Simulation summary

Within LAK ΔSCF on r2SCAN geometries, the nearest metal to an H on metal at an O vacancy holding two H (charge +2) in amorphous In-Ga-Zn-O (In:Ga:Zn = 10:1:1) (remark: not checked against measurements; a learned potential made the glass) is found to have an In 3d XPS BE shift variability between sites where the probed atom is In (1 SD, n = 4) of 0.19 eV.